Computed values

## amorphous SiO2 with 4.1 OH per nm², etch step (*O)2SiF2 + COF2(g) → (*O)SiF3 + *OCOF (COF2 breaking the Si-O back bond; once the site has reacted with 1 HF), at the Si that starts bonded to F at 1.57, F at 1.58, O at 1.59 and O at 1.61 Å, whose 1.61 Å bond breaks, 1.45 nm² cell
transition-state theory on rev-vdW-DF2//r2SCAN+rVV10 results
remark: r2SCAN+rVV10 missed its lab check on barriers; one patch of a glass that a learned potential made; one site of one small amorphous model; the surface is metastable, as it has a lower form
log10(r/s⁻¹) for barrier crossing per vacant site from the gas at 1 Torr and 25 °C: -21.9
log10(r/s⁻¹) for barrier crossing per vacant site from the gas at 1 Torr and 250 °C: -12.4
log10(r/s⁻¹) for barrier crossing per vacant site from the gas at 1 Torr and 600 °C: -7.1
common logarithm of the rate coefficient in s⁻¹ for crossing the barrier from the adsorbed state at 25 °C: -18.8
common logarithm of the rate coefficient in s⁻¹ for crossing the barrier from the adsorbed state at 250 °C: -6.0
common logarithm of the rate coefficient in s⁻¹ for crossing the barrier from the adsorbed state at 600 °C: 0.8